DFT results

## tetragonal rutile SnO2, iron substituting for tin, charge -1, spin 5/2, about D2h symmetry, nucleus: Sn with 6 O at 2.05 to 2.07 Å, 4.76 Å from the atom with the most spin, mean of 4 alike
r2SCAN on HSE06 geometries results
remark: the isotropic part lacks core polarization
isotropic component of the tin-119 hyperfine tensor: 0.71 MHz
axial hyperfine parameter b(¹¹⁹Sn) in A∥ = a + 2b: -0.25 MHz